Simulation summary

Calculations on one Ne atom in amorphous HfSiO<sub>4</sub> network (at one cell's lowest site, centred 2.74 Å from the nearest atom of the undisturbed glass, closest contact Ne to O 2.75 Å, at rest) with r²SCAN+rVV10 (remark: a learned potential made the glass) yield a highest harmonic normal-mode frequency of the gas species with the glass network fixed of 120 cm^-1, an ω<sub>harm</sub> of the guest (2nd highest mode, fixed host) of 100 cm^-1 and a guest harm. vib. freq. (3rd highest, glass fixed) of 40 cm^-1.
Calculations on gaseous MnO(OH)2⁺ (triplet, cation of: dihydroxooxomanganese) with r²SCAN-D4//ωB97X-D3(BJ) (remark: the singlet is spin-contaminated, so the true gap is probably about twice this; a ground state's spin is unsure) yield a singlet energy relative to the triplet (without ZPE) of 0.30 eV.
With GGA-PBEsol, we obtain for wurtzite-structure AlN with 16.7% of its cation sites occupied by Y ((0001) film at 0% biaxial strain, one quasi-random Al40Y8N48 cell, uniform polarization reversal through the layered hexagonal structure) a P<sub>s</sub> along c (ΔP/2) of 119.0 μC/cm2.
With HSE06 at r²SCAN's lattice, we obtain for a F-on-O substitution (F<sub>O</sub>) in quartz (SiO<sub>2</sub>) (P3<sub>2</sub>21) (charge -1, C1 symmetry) a F-Si bond distance at the defect site of 1.701 Å.
With r²SCAN on HSE06 geometries, we obtain for an Al monovacancy (V<sub>Al</sub>) in sapphire (Al<sub>2</sub>O<sub>3</sub>) (charge 0, spin 3/2, about C3 symmetry, nucleus: Al with 6 O at 1.82 to 1.98 Å, 1.93 Å from the atom with the most spin, mean of 3 alike) (remark: the ground state is unsure) an aluminum-27 nuclear quadrupole coupling eQV_zz/h of 3.06 MHz and a ∫(ρ↑ − ρ↓) dV over the atom's Voronoi cell of -0.005 electrons.
With PBEsol ΔSCF on r²SCAN+rVV10 geometries, we obtain for a C atom (in C3H9Si; bonded to 3 H and Si; one of 3 alike) of the adsorbed product of the step O-H* + SiMe3(NMe2) → O-SiMe3* + HNMe2 on (0001)-oriented β-Si<sub>3</sub>N<sub>4</sub> with surface concentrations of 6.0 × 10¹⁴ OH/cm² and 6.0 × 10¹⁴ NH/cm² (coverage 0.67 per nm²) (remark: its lab check passed, but had no case like this; the surface is metastable, as it has a lower form; the product may have lower forms) a C 1s core-electron binding energy (CEBE) from the adsorbate-free substrate's vacuum level on a scale anchored to one measured line of 289.67 eV.
With non-spin-polarized r²SCAN+rVV10//rev-vdW-DF2, we obtain for splitting of C<sub>2</sub>H<sub>5</sub>* into CH<sub>3</sub>CH* and H* on the IrSi(011) facet (remark: the same calculation in rev-vdW-DF2 missed its lab check; these minima needn't be the lowest) a forward activation energy from the local minimum immediately preceding the transition state of 0.987 eV and a reverse reaction barrier, E<sub>b</sub>,rev, from the minimum reached by downhill relaxation from the TS to the product side of 0.159 eV.
With TASK on r²SCAN geometries, we obtain for the monoclinic β polymorph of Ga<sub>2</sub>O<sub>3</sub> (C2/m) with Ga-site Hf doping (site fraction 4.17%, dopant density 1.6×10²¹/cm³) (periodic array of neutral dopants, site beside 6 O, at the undoped r2SCAN lattice, site symmetry m, no spin-orbit coupling) (remark: the same calculation in HSE06 missed its lab check) a calculated ΔE<sub>g</sub> on doping (host-like band edges) of 0.074 eV.
Calculations on the H-elimination step cyclo[C(CC)CHCHCHCHCH]* → cyclo[C(CC)CCHCHCHCH]* + H* on an Ru(10-15) slab with rev-vdW-DF2 yield a d<sub>TS</sub>(C-H), breaking bond of 1.52 Å, a modulus of the imaginary harmonic frequency of the transition structure on a rigid slab of 813 cm^-1, a net QTAIM charge on the adsorbate in the transition state of -1.24 e and a zero-point energy correction to the forward activation energy of -0.14 eV.
With r²SCAN with spin–orbit coupling, we obtain for Zr<sub>3</sub>Ga<sub>5</sub> (Cmcm) (r2SCAN structure, axes b < a < c) a ballistic-limit conductance per cross-sectional area, current crossing the (001) plane of 0.345 ×10¹⁵ S/m², a ballistic-limit conductance per cross-sectional area, current crossing the (100) plane of 0.310 ×10¹⁵ S/m², a ballistic-limit conductance per cross-sectional area, current crossing the (010) plane of 0.308 ×10¹⁵ S/m², a ballistic-limit conductance per cross-sectional area, current crossing the (110) plane of 0.310 ×10¹⁵ S/m², a ballistic-limit conductance per cross-sectional area, current crossing the (101) plane of 0.330 ×10¹⁵ S/m² and a ballistic-limit conductance per cross-sectional area, current crossing the (011) plane of 0.330 ×10¹⁵ S/m².
With scalar-relativistic ωB97M-V, we obtain for a neutral Cs atom interacting with a neutral La atom in vacuum (lowest electronic state found, head-on collision, by centre-of-mass energy) (remark: not checked against measurements) a r<sub>min</sub>(E = 1000 eV) of 0.752 Å and a r<sub>min</sub>(E = 3000 eV) of 0.538 Å.
With r²SCAN with semicore states, we obtain for an O atom (bonded to 1 In, 2 Ga and 1 Zn at 1.87 to 2.32 Å) in amorphous InGaZnO4 (cooled at 270 K/ps) (defect-free, quenched sample 6) (remark: such values missed their lab check; a learned potential made the glass) a ¹⁷O quadrupolar coupling constant C_Q of -3.55 MHz.
With transition-state theory on r²SCAN+rVV10, we obtain for the reaction [C4H9O3P]H* + MoOCl4 → [C4H9O3P]MoOCl3* + HCl at a full inhibitor layer of butylphosphonic acid (bound by BuPO3H2 → PC4H10O3* + ½ H2; 5.9 per nm²) on bare Mo(110) (1.54 nm² cell, gas at 10 Pa) (remark: not checked against measurements; each molecule is taken to wait as the bound ion; from a constrained structure, not a true saddle; its electronic state is in doubt; with estimated vibrations) a log10 of the reaction probability per impingement at T = 400 °C of -28.7.
Calculations on epitaxial Al strained to the in-plane lattice of Pd(110) with GGA-PBEsol (remark: the same calculation in r2SCAN+rVV10 missed its lab check on wetting) yield an energy cost per film atom of growing monolayer 1 from strain-free bulk metal (negative when wetting is favoured) of -2.18 eV, a per-atom energy of added monolayer 2 with the unstrained bulk metal as zero of 0.03 eV, a per-atom energy of added monolayer 3 with the unstrained bulk metal as zero of -0.19 eV, a first-monolayer wetting energy per unit area relative to the bulk metal (negative = wetting) of -3.28 J/m2, a per-atom atomization energy of the first adsorbed monolayer, to free atoms and the bare substrate of 5.98 eV and an energy per atom to bury the first monolayer beneath the top substrate layer of -0.14 eV.
Calculations on Zn-site Sn with added H close to the a-Al<sub>2</sub>O<sub>3</sub>/a-InGaZn<sub>4</sub>O<sub>7</sub> interface (0.3 Å into the amorphous InGaZn4O7 from interface 1) with HISS (remark: one site in one model; its depth differs with its charge; not checked against measurements) yield a passivation reaction energy at the midgap Fermi level of amorphous InGaZn<sub>4</sub>O<sub>7</sub>, chemical potential set by H<sub>2</sub> molecules (negative if exothermic) of -1.44 eV.
With CCSD(T)//ωB97X-D3(BJ), we obtain for the reaction BF<sub>2</sub>(OH)(g) + e⁻ → BF(OH)⁺(g) + F⁻(g) + e⁻ (remark: not checked against measurements) a 0 K thermochemical threshold energy of 11.55 eV.